Computed values

crystal	symmetry	theory	total magnetic moment per atom [μ_B/atom]
NaNbN2 (sodium niobium nitride)	Cm, monoclinic	DFT-r2SCAN	0.0